Q: What does r²SCAN give for KMn2As2O8 (R-3)?
A: The largest spin moment on one atom is 4.180 μB.

Q: What does PET-OMAD-S (machine-learned potential) give for NbWV2Ge8 (Pmmm)?
A: The lowest optical phonon at the zone centre (negative if imaginary) is 110.2 cm⁻¹.

Q: What does DFT-LDA give for TaPt$_{2}$S$_{4}$Se$_{2}$ (P$\bar{3}$m1)?
A: The density of states within about 0.2 eV of the Fermi level is 0.338 states/eV per atom.

Q: What does GGA-PBE give for a 2D slab of bismuth chloride?
A: The electron affinity is 4.4 eV.

Task: estimate the GGA-PBE result for RuRhCo$_{2}$ (P3m1) ((0001) biaxial strain, ε = -0.75%).
Answer: computed band gap 0.0 eV

Task: estimate the GGA-PBE result for ScTlS$_{2}$ (P6$_{3}$/mmc) ((10$\bar{1}$0) biaxial strain, ε = +2.4%) (remark: without LO-TO splitting).
Answer: highest zone-center phonon 344 cm-1

Q: What does GGA-PBEsol give for MoPtMn2 (F-43m)?
A: The density of states within about 0.2 eV of the Fermi level is 1.177 states/eV per atom, the mean Fermi velocity is 2.460 10⁵ m/s, the spin polarisation near the Fermi level is -12.02 % and the largest spin moment on one atom is 3.034 μB.

Task: estimate the GGA-PBE result for Mg$_{4}$ZnO$_{5}$ (R$\bar{3}$m) ((10$\bar{1}$0) biaxial strain, ε = -3%).
Answer: volume 9 Å³/atom